{"compound": "CsGeTaS5", "space_group": "P-1", "method": "GLLB-SC", "remark": "doubtful", "hole mass (harmonic mean over directions) [m_e]": 0.739}
{"compound": "ZnBiAlSeTe3", "space_group": "P1", "method": "DFT-PBEsol", "remark": "doubtful", "hole mass (harmonic mean over directions) [m_e]": 0.339}
{"compound": "PbHgSe2", "space_group": "I-42d", "method": "DFT-PBEsol", "hole mass (harmonic mean over directions) [m_e]": 0.879}
{"compound": "C2Cl4N3P", "space_group": "Cmcm", "method": "SCAN+rVV10", "hole mass (harmonic mean over directions) [m_e]": 2.096}
{"compound": "NaCuIn2Se2Te2", "space_group": "C2", "method": "DFT (LDA)", "hole mass (harmonic mean over directions) [m_e]": 0.149}
{"compound": "La2CF2", "space_group": "R-3m", "method": "r2SCAN+rVV10", "remark": "doubtful", "hole mass (harmonic mean over directions) [m_e]": 1.972}
{"compound": "AuC2N3", "space_group": "Cmcm", "method": "LAK", "remark": "doubtful", "hole mass (harmonic mean over directions) [m_e]": 0.803}
{"compound": "GaAl3P2Sb2", "space_group": "Amm2", "system": "-1% uniaxial deformation along [001]", "method": "r2SCAN+D3(BJ)", "hole mass (harmonic mean over directions) [m_e]": 0.240, "energy relative to the unstrained cell [meV/atom]": 0.578, "uniaxial stress, positive in tension [GPa]": -0.757}
{"compound": "CsRbSn2O3", "space_group": "R-3m", "method": "DFT (LDA)", "hole mass (harmonic mean over directions) [m_e]": 0.231, "shear modulus (Hill average) [GPa]": 24.14, "Young's modulus (Hill average) [GPa]": 58.58, "elastic constant C11 [GPa]": 87.09, "elastic constant C12 [GPa]": 27.50}
{"compound": "Ga3BP4", "space_group": "Amm2", "method": "DFT-PBEsol", "hole mass (harmonic mean over directions) [m_e]": 0.229}
{"compound": "YBrClI", "space_group": "P-1", "system": "uniaxial ε_[010] = +1%, ε_⊥ = 0", "method": "rVV10", "hole mass (harmonic mean over directions) [m_e]": 3.769, "energy relative to the unstrained cell [meV/atom]": 0.661, "uniaxial stress, positive in tension [GPa]": 0.675}
{"compound": "N", "space_group": "P63/mmc", "system": "+2% biaxial strain in the (0001) plane", "method": "r2SCAN+D3(BJ)", "remark": "doubtful: two programs disagree under rev-vdW-DF2", "hole mass (harmonic mean over directions) [m_e]": 2.968}
{"compound": "Sc2InGaO6", "space_group": "R3", "system": "R3 order with 67% unlike pairs", "method": "DFT (r2SCAN)", "remark": "doubtful", "hole mass (harmonic mean over directions) [m_e]": 2.266}
{"compound": "MgSn2I6", "space_group": "C2/m", "method": "DFT (LDA)", "hole mass (harmonic mean over directions) [m_e]": 1.085}
{"compound": "YCO", "space_group": "C2/m", "method": "PBEsol+SOC", "hole mass (harmonic mean over directions) [m_e]": 2.300}
{"compound": "C5H13Cl3N2Zn", "space_group": "P21", "method": "r2SCAN+D3(BJ)", "remark": "doubtful: the cell isn't fully relaxed", "hole mass (harmonic mean over directions) [m_e]": 3.652}